Q: What does r²SCAN+rVV10 give for Hf(OiPr)4 adsorbed on bare Cu(111) (undissociated, 0.67 molecules/nm²)?
A: The shortest bond from adsorbate Hf to surface Cu is 3.16 Å, the shortest bond from adsorbate O to surface Cu is 2.13 Å, the largest Δd(Hf-O) on adsorption is 0.077 Å, the largest Δd(C-O) on adsorption is 0.032 Å and the largest Δd(C-H) on adsorption is 0.012 Å.